amorphous Al2O3 with 7.2 OH per nm², reaction O-[C5H10F3Si]* + MoO2Cl2 → O-MoOCl2(O[C5H10F3Si])* at a full inhibitor layer of (dimethylamino)dimethyl(3,3,3-trifluoropropyl)silane (bound by SiMe2(C2H4CF3)(NMe2) + H* → SiC5H10F3* + C2H7N; 1.8 per nm²), 1.11 nm² cell / r2SCAN+rVV10 (remark: one patch of a glass that a learned potential made; the slab has a lower form) / reacting Si-O distance at the transition state (shorter of two) 1.88 Å / transition-state Si-O distance of the reacting pairs, longer of the two 2.05 Å / reacting Mo-O distance at the transition state 2.04 Å
bare Ru(0001), reaction HfCl4 → HfCl3* + Cl* at a full inhibitor layer of 1,3-diisopropylimidazol-2-ylidene (bound by IiPr → C9H15N2* + ½ H2; 1.9 per nm²), 1.57 nm² cell, gas at 10 Pa / transition-state theory on optB88-vdW//r2SCAN+rVV10 (remark: not checked against measurements; an unconfirmed saddle; the inhibitors move aside, over an unknown barrier; with estimated vibrations) / log10 of the net turnover frequency in s⁻¹ at 150 °C, neglecting competing reactions -13.1 / log10 of the net turnover frequency in s⁻¹ at 250 °C, neglecting competing reactions -10.7 / log10 of the net turnover frequency in s⁻¹ at 350 °C, neglecting competing reactions -9.5
bare Si-Co-Si-terminated CoSi2(111) surface, reaction HfCl4 → HfCl3* + Cl* at a full inhibitor layer of aniline (bound by aniline → C6H6N* + H*; 3.6 per nm²), less one molecule per cell,, 1.10 nm² cell / rev-vdW-DF2//r2SCAN+rVV10 (remark: not checked against measurements; an unconfirmed saddle) / TS energy relative to separated reactants -0.87 eV / E_a from the adsorbed state 0.16 eV / transition-state energy difference between the inhibited and uninhibited surfaces (inhibited − uninhibited, each at its best site) -0.07 eV
Si(100)-(2×1), with one H on each dimer atom, carrying the product of Si-H* + Ru(EtCp)(dmpd) → Si-Ru(EtCp)* + Hdmpd, reaction Ru(EtCp)* + H2 → RuH* + EtCpH, 1.18 nm² cell, gas at 10 Pa / transition-state theory on r2SCAN+rVV10 (remark: not checked against measurements; other bonds change too; the reference surface relaxed to a lower form; the saddle may be that of another motion) / log10 k_r (reverse reaction, k_r in s⁻¹) at 250 °C 3.2